Simulation summary

Within HSE06 on r2SCAN geometries, a Ga atom (bonded to 4 O; 3.60 Å from the defect) at an O vacancy holding one H (charge +1; as H on metal; the missing O was bonded to 3 Ga; nearest metals Ga at 1.6 Å, Ga at 2.2 Å, Ga at 2.7 Å, Zn at 3.2 Å and Ga at 3.5 Å) in amorphous Ga-Zn oxide (Ga:Zn = 2:1) (remark: such values missed their lab check; a learned potential made the glass) is found to have a ⁷¹Ga quadrupolar coupling constant C_Q of 17.6 MHz.